[DFT (PBE)] AlOI (Pca21): formation energy = -1.90 eV per atom